LiTmO2 [I41/amd] by r²SCAN (remark: 4f levels left out) -> calculated E$_{gap}$ 5.19 eV
Rb2PtSe2 [Immm], temperature: 300 by Boltzmann equation in PET-MAD, on a structure that the potential relaxed and DFT didn't -> isotropic average of the lattice thermal conductivity κ$_l$ at room temperature from MLP-based BTE calculations 2.01 W m⁻¹ K⁻¹, lattice thermal conductivity (LTC) along the highest-LTC direction, MLFF-based BTE, 300 K 4.03 W m⁻¹ K⁻¹, smallest principal value of the MLIP-based BTE lattice thermal conductivity tensor at room temperature 0.98 W m⁻¹ K⁻¹, lattice thermal conductivity anisotropy ratio κ$_{max}$/κ$_{min}$ at room temperature (BTE, machine-learned potential) 4.13, κ$_L$,avg (300 K, isotopically pure, BTE, MLIP) 2.03 W m⁻¹ K⁻¹, average phonon linewidth as a percentage of frequency at room temperature from a BTE calculation with a machine learning potential (MLP) 2.4 %
Ni$_3$PbBiS$_2$ [R$\bar{3}$m] by r²SCAN -> magnetic moment per atom 0.00 Bohr magnetons per atom
La$_4$BiO$_4$(SO$_4$)(OH)S$_2$ [P2$_1$/c] by r²SCAN -> heat of formation -2.63 eV/atom
MgZnB2O5 [P-1] by r²SCAN -> heat of formation -2.51 eV/atom
Si$_2$B$_3$ON$_5$ [Cm] by G₀W₀@r²SCAN -> minimum direct band gap E$_g$ (G0W0 on r2SCAN) 6.77 eV, difference between the direct and fundamental band gaps (G0W0 from r2SCAN) 0.14 eV
LiCuWSe$_4$ [I222] by r²SCAN+D4, averaged at 300 K -> average hole effective mass 1.75 m_0
PtSnTe [Pca2$_1$] by HSE06 -> calculated smallest direct band-gap energy E$_g$,dir 0.37 eV
NaZnP [P6$_3$/mmc] by r²SCAN -> high-frequency relative permittivity 7.89, lowest optic-mode frequency ω$_{opt}$,min 65 cm⁻¹, top of the phonon spectrum at Γ with the LO–TO correction applied 391 cm⁻¹, ν(Na) for oscillation in unison with its own images 147 cm⁻¹
Li2Au [I4/mcm] by r²SCAN, for the best-conducting or the mean polarisation -> lowest plasmon energy for the electric field along the most conductive direction or averaged over directions 8.43 eV
PdP$_2$Br$_6$ [R$\bar{3}$] by rev-vdW-DF2 -> density 4.16 g/cm³, energy above the lowest-energy combination of other phases 117 meV/atom
Cs$_6$HTe$_2$F [Fm$\bar{3}$m] by the Bethe-Salpeter equation (on r²SCAN's bands) -> S$_1$ exciton binding energy (BSE) 0.365 eV, total oscillator strength density of the lowest-lying bright exciton 1.33 per nm³, singlet–triplet energy gap ΔE$_{ST}$ 141.5 meV